First-principles data

CuAuSn, (001) film, t ≈ 13 Å, outermost Sn atoms replaced with Sb
functional: DFT (PBE)
remark: doubtful
electronic density of states near the Fermi level (within about 0.2 eV): 0.494 states/eV per atom

HfZrSi2O8 (space group I-4m2), neutral Si vacancy (site 2 of 2), 36-atom cell, from the pure elements
functional: r2SCAN+D3(BJ)
remark: doubtful: it includes the strain energy of another functional's geometry
ΔEf: 16.18 eV

TiTaSi2 (space group Immm)
functional: DFT (PBE)
atomic volume: 15.3 Å³ per atom

TiMoC2 (space group R-3m), Cl_{C} center, 1 in every 14 substituted
functional: DFT-LDA
remark: doubtful: it includes the strain energy of another functional's geometry
substitution energy E_sub: 0.94 eV

Nb2WMo2 (space group C2/m), (100) surface, 13.0 Å thick film
functional: DFT (PBEsol)
calculated energy band gap: 0.00 eV

β-MnO2 (space group P4_2/mnm), (100) surface, 8.9 Å thick film
functional: DFT (PBE)
remark: not the ground state
net spin moment: 1.00 μ_B/atom

Si3C (space group P3m1), neutral C_{Si} center (site 3 of 9), 36-atom simulation cell
functional: DFT-LDA
electronic density of states near the Fermi level (within about 0.4 eV): 0.199 states/eV per atom

IrPt, (010) film, t ≈ 8 Å, outermost Ir atoms replaced with Ag
functional: LDA (VWN)
electronic density of states near the Fermi level (within about 0.2 eV): 1.093 states/eV per atom

Al4AsPSb2 (space group Pm), Sn substituting for Sb (site 2 of 2), 1 in 8
functional: DFT (PBEsol)
remark: doubtful
net spin magnetization integrated over the cell: 0.000 Bohr magnetons
highest spin moment of any atom: 0.000 Bohr magnetons

Co2B (space group I4/mcm), (101) surface, 4.8 Å thick film
functional: DFT (PBE)
net spin moment: 0.70 μ_B/atom

SnPtS4 (space group P2/m), As substituting for S (next to 1 Pt and 2 Sn), under -2.25% of biaxial strain in the (001) plane ({10-10} on the underlying hexagonal axes), 25% As
functional: PBE+D3(BJ)
unit-cell edge length a: 5.180 angstrom
unit cell dimension b: 3.547 angstrom
cell length c: 6.496 angstrom
average distance from the impurity site to the 3 nearest atoms: 2.703 angstrom
atomic volume change ΔΩ/Ω0: 2.857 %

Mg4Se3Te (space group Cm), neutral Se_{Mg} center (site 2 of 4), 32-atom simulation cell
functional: DFT-LDA
calculated max. energy gap near EF: 1.075 eV
calculated HOMO-LUMO energy gap ΔEHL: 1.075 eV